Q: What does DFT-PBEsol give for the (101) surface of Ta3WMn2 (space group P4/mmm) (11.7 Å film)?
A: The work function is 4.3 eV.

Q: What does DFT-r2SCAN give for the (001) face of SrAu3Sn2 (space group C2/m, monoclinic) (13.2-Å-thick slab)?
A: The work function is 3.5 eV.

Q: What does DFT-r2SCAN give for the (010) face of Au6Ag2In (space group C2/m, monoclinic) (8.3-Å-thick slab)?
A: The work function is 4.8 eV.

Q: What does r2SCAN+SOC give for the (110) face of V4WRu (space group P4/mmm, tetragonal) (8.4-Å-thick slab)?
A: The work function is 4.8 eV.

Q: What does rev-vdW-DF2 give for the (010) face of La2PdGe2 (space group C2/m, monoclinic) (8.8-Å-thick slab)?
A: The work function is 3.3 eV.

Task: estimate the DFT-PBEsol result for the (10-10) surface of Mg2YPd4Al (space group R-3m) (3.9 Å film).
Answer: work function 3.6 eV

Q: What does DFT-PBEsol give for a (010) surface slab of Pt5Ni (thickness ~12 Å, Cu replacing the outermost Pt atoms)?
A: The work function is 4.5 eV.

Q: What does r2SCAN+rVV10 give for the (100) face of SrZn3 (space group C2/m, monoclinic) (15.2-Å-thick slab)?
A: The work function is 3.0 eV.